Computed values

According to r²SCAN+SOC, substitutional Sn on the Ga site (site 1 of 5) in Ga₇CuBa₂ (No. 21) (on 1 of 21 sublattice sites) (remark: doubtful: it includes the strain energy of another functional's geometry) has a substitutional energy of 0.2 eV.
According to GGA-PBEsol, Au substituting for Pb (site 3 of 5) in Pb5CdSe3Te3 (Pmm2) (1 in 10) has a substitutional energy of 1.3 eV.
At the PET-OMAD-S (machine-learned potential) level, substitutional Ta on the vanadium site in AlB2-type vanadium diboride (on 1 of 8 sublattice sites) shows a substitutional energy of 0.5 eV.
According to r²SCAN, substitutional Hg on the Au site in AuMoV₂ (No. 123) (on 1 of 8 sublattice sites) has a substitutional energy of 0.7 eV.
According to rev-vdW-DF2, substitutional Cd on the Ga site (site 1 of 3) in Ga₄InPt₃La₂ (No. 21) (on 1 of 12 sublattice sites) (remark: doubtful: it includes the strain energy of another functional's geometry) has a substitutional energy of 1.2 eV.
At the r²SCAN level, substitutional Ge on the P site (next to 4 Ga) in Ga₄In₂P₅As (No. 146) (on 1 of 10 sublattice sites) shows a substitutional energy of 1.4 eV.
According to GGA-PBEsol, substitutional P on the As site in Co₄AsSb₃ (No. 25) (on 1 of 4 sublattice sites) has a substitutional energy of -0.3 eV.
At the PET-OMat-S+D3(BJ) (machine-learned potential) level, substitutional Cl on the As site in SC16 gallium arsenide (No. 205) (on 1 of 16 sublattice sites) shows a substitutional energy of -0.3 eV.
At the PET-OMat-S (machine-learned potential) level, substitutional Co on the Fe site in FeMnGe (No. 59) (on 1 of 8 sublattice sites) shows a substitutional energy of 0.1 eV.
At the PET-OMat-S (machine-learned potential) level, Nb substituting for V in VAu3 (Pmmn) (1 in 8) shows a substitutional energy of -0.2 eV.
At the r²SCAN+D3(BJ)-ATM level, substitutional S on the O site (next to 2 Al) in tristrontium aluminate (Sr₃Al₂O₆) (No. 139) (on 1 of 24 sublattice sites) shows a substitutional energy of 4.7 eV.
At the HSE06 level, substitutional Ca on the Ti site in 1T-titanium disulfide (on 1 of 9 sublattice sites) (remark: doubtful: it includes the strain energy of another functional's geometry) shows a substitutional energy of 3.1 eV.
At the PET-MAD-S 1.6 (machine-learned potential) level, substitutional In on the Mg site in IrMg₂Ca (No. 63) (on 1 of 16 sublattice sites) shows a substitutional energy of -0.5 eV.
According to r²SCAN+SOC, substitutional Zr on the Sc site in Ir₂TiScLa (No. 119) (on 1 of 5 sublattice sites) has a substitutional energy of 0.1 eV.
At the MACE-MPA-0 (machine-learned potential) level, substitutional Cl on the O site in β-lead dioxide (on 1 of 16 sublattice sites) shows a substitutional energy of 0.6 eV.
According to r²SCAN, substitutional Hf on the Sr site (next to 4 In and 3 Sn) in SnInSr₂ (No. 11) (on 1 of 16 sublattice sites) has a substitutional energy of 2.1 eV.